TiPd (P4/mmm), (110) surface, 15.8 Å film; DFT (PBEsol); DOS within ~0.2 eV of EF 1.337 states/eV per atom
In2BiTe (0 1 0) (No. 63), 8.9 Å slab; SG4 (remark: doubtful); DOS within ~0.2 eV of EF 0.417 states/eV per atom
Zr3Au2Zn4 (C2/m), (001) surface, 7.0 Å film; optB88-vdW; DOS within ~0.2 eV of EF 0.670 states/eV per atom
TaSn4S5Se5 (Cm), sheet, 2 layers; r2SCAN+rVV10; DOS within ~0.2 eV of EF 0.111 states/eV per atom
PtPd4 (I4/m), (110) surface, 4.3 Å film; HSE06 hybrid DFT; DOS within ~0.2 eV of EF 0.894 states/eV per atom
AuCuSi (1 1 0) (No. 216), 4.0 Å slab; DFT-LDA (remark: doubtful); DOS within ~0.2 eV of EF 0.434 states/eV per atom
ZrTi3Nb3, (001) film, about 15 Å thick (on the ordered crystal's own axes); HSE06 hybrid DFT; DOS within ~0.2 eV of EF 1.016 states/eV per atom
Ti2TaRu3 (1 0 0) (No. 65), 8.7 Å slab; vdW-DF3-opt1; DOS within ~0.2 eV of EF 0.741 states/eV per atom
Co5Ga4Al (No. 123); HSEsol; DOS within ~0.2 eV of EF 0.254 states/eV per atom
WTi3Mo2C6 (1 0 0) (No. 12), 13.7 Å slab; optB88-vdW; DOS within ~0.2 eV of EF 0.400 states/eV per atom
MgYAl (10-10) (No. 194), 4.4 Å slab; HSE06 hybrid DFT; DOS within ~0.2 eV of EF 0.786 states/eV per atom
BaMnCoP2 (1 0 0) (No. 119), 7.6 Å slab; r2SCAN meta-GGA (remark: doubtful); DOS within ~0.2 eV of EF 0.314 states/eV per atom; spin polarisation in the vicinity of the Fermi level 18.82 %; highest spin moment of any atom 3.575 Bohr magnetons
Ir3Ni (No. 139); r2SCAN meta-GGA; DOS within ~0.2 eV of EF 1.224 states/eV per atom; Fermi velocity averaged over the Fermi surface 3.765 10⁵ m/s
YPt2Cu2 (1 0 0) (No. 139), 3.7 Å slab; DFT (PBEsol) (remark: doubtful); DOS within ~0.2 eV of EF 0.554 states/eV per atom
HgSb2, (110)-oriented slab, ≈10 Å thick, Sb → Bi substitution at the outermost Sb sites; r2SCAN meta-GGA; DOS within ~0.2 eV of EF 0.492 states/eV per atom
YSc4Pd5 (No. 123); HSE06 hybrid DFT; DOS within ~0.2 eV of EF 0.430 states/eV per atom
Pd2Au (C2/c), (001) surface, 6.9 Å film; OFR2; DOS within ~0.2 eV of EF 1.813 states/eV per atom
Cu2Al, (001) film, about 11 Å thick, with Ag for the outermost Al; HSE06 hybrid DFT; DOS within ~0.2 eV of EF 0.259 states/eV per atom
Ta10Ge7 (10-10) (No. 162), 13.4 Å slab; r2SCAN meta-GGA; DOS within ~0.2 eV of EF 0.544 states/eV per atom
ZrNiCuAl (11-20) (No. 187), 6.2 Å slab; HSE06 hybrid DFT; DOS within ~0.2 eV of EF 0.600 states/eV per atom
Y2Ni2Cu3 (No. 12); r2SCAN meta-GGA; DOS within ~0.2 eV of EF 0.538 states/eV per atom
Cu2STe (No. 99), two-dimensional crystal, N = 2 layers; r2SCAN+D3(BJ); DOS within ~0.2 eV of EF 0.637 states/eV per atom
KPtF6 (potassium hexafluoroplatinate(V)) (No. 148), (11-20) slab, 7.4 Å slab; DFT-LDA; DOS within ~0.2 eV of EF 1.438 states/eV per atom
BaCuGa3 (1 0 0) (No. 107), 6.6 Å slab; HSE06 hybrid DFT; DOS within ~0.2 eV of EF 0.480 states/eV per atom